First-principles data

We ran ωB97M-V//ωB97X-D3(BJ) on gaseous Pd(OH) (name: hydroxopalladium) (remark: not checked against measurements) and found that its vertical ionization energy is 9.02 eV, its adiabatic ionization energy is 8.95 eV, its vertical electron affinity is 1.12 eV, its adiabatic electron affinity is 1.18 eV and its anion vertical detachment energy is 1.22 eV.
When gaseous Cu(CO) (name: carbonylcopper) is calculated with ωB97M-V//ωB97X-D3(BJ) (remark: not checked against measurements), the vertical ionization energy is 6.69 eV, the adiabatic ionization energy is 6.44 eV and the vertical electron affinity is 0.54 eV.
We ran CCSD(T)//ωB97X-D3(BJ) on gaseous RhHCl (name: chlorohydridorhodium) (remark: not checked against measurements) and found that its vertical ionization energy is 9.33 eV, its adiabatic ionization energy (the cation is rearranged) is 8.08 eV, its vertical electron affinity is 1.69 eV and its adiabatic electron affinity is 2.20 eV.
We ran r2SCAN-D4//ωB97X-D3(BJ) on gaseous BiMe (name: methylbismuth) (remark: not checked against measurements) and found that its vertical ionization energy is 7.63 eV, its vertical electron affinity is 0.90 eV, its adiabatic electron affinity is 0.99 eV and its anion vertical detachment energy is 0.96 eV.
We ran PBE0-D3(BJ)//ωB97X-D3(BJ) on gaseous GaMe2(SiH3) (name: dimethyl(silyl)gallium) (remark: not checked against measurements) and found that its vertical ionization energy is 8.93 eV, its adiabatic ionization energy is 8.06 eV, its adiabatic electron affinity is 0.41 eV and its anion vertical detachment energy is 1.11 eV.
We ran PBE0-D3(BJ)//ωB97X-D3(BJ) on gaseous AlH(NEtMe) (name: (ethylmethylamido)hydridoaluminium) (remark: not checked against measurements) and found that its vertical ionization energy is 7.40 eV, its adiabatic ionization energy is 6.28 eV, its vertical electron affinity is 0.51 eV, its adiabatic electron affinity is 0.99 eV and its anion vertical detachment energy is 1.25 eV.
When gaseous Ti(MeCp)F3 (name: trifluoro(methylcyclopentadienyl)titanium) is calculated with PBE0-D3(BJ)//ωB97X-D3(BJ) (remark: not checked against measurements), the vertical ionization energy is 9.50 eV, the adiabatic ionization energy is 8.94 eV, the vertical electron affinity is 0.35 eV, the adiabatic electron affinity is 1.12 eV and the anion vertical detachment energy is 1.72 eV.
We ran B2GP-PLYP-D3(BJ)//ωB97X-D3(BJ) on gaseous CoH2Cl (name: chlorodihydridocobalt) (remark: not checked against measurements; the double hybrid and the other functionals disagree; a ground state's spin is unsure; a species has a lower, rearranged form) and found that its vertical ionization energy is 10.28 eV.
We ran ωB97M-V//ωB97X-D3(BJ) on gaseous Hf(NCO) (name: (isocyanato)hafnium) (remark: not checked against measurements; spin-contaminated) and found that its vertical ionization energy is 6.95 eV and its adiabatic ionization energy is 6.70 eV.
We ran PBE0-D3(BJ)//ωB97X-D3(BJ) on gaseous SiH2(NEt2) (name: (diethylamido)dihydridosilicon) (remark: not checked against measurements) and found that its vertical ionization energy is 6.92 eV, its adiabatic ionization energy is 6.22 eV, its vertical electron affinity is 0.26 eV, its adiabatic electron affinity is 1.00 eV and its anion vertical detachment energy is 1.81 eV.
When gaseous MeCp (name: methylcyclopentadienyl radical) is calculated with r2SCAN-D4//ωB97X-D3(BJ) (remark: not checked against measurements), the vertical ionization energy is 7.93 eV, the vertical electron affinity is 1.30 eV and the anion vertical detachment energy is 1.70 eV.
When gaseous PdOBr (name: bromooxopalladium) is calculated with ωB97M-V//ωB97X-D3(BJ) (remark: not checked against measurements; spin-contaminated), the vertical ionization energy is 9.95 eV.